DFT (PBEsol) run on hexagonal RuRh [P-6m2] finished: Debye temperature from elastic constants = 494.8 K